| crystal | symmetry | system | functional | remark | DOS near EF (about ±0.4 eV) [states/eV per atom] |
|---|---|---|---|---|---|
| NbRbCsI6 | F-43m | - | DFT (LDA) | - | 0.664 |
| L12 AgPt3 | Pm-3m | gallium replacing platinum, Ga doping level: 3.7% | DFT (r2SCAN) | - | 0.747 |
| beta-MoB2 | R-3m | Ag substituting for Mo, 1 in 8 | HISS | - | 0.210 |
| Nb2F5 | Im-3m | - | hybrid DFT (HSE06) | doubtful: the average over energy may be far from the value at the Fermi level itself, and can even change the other way | 0.134 |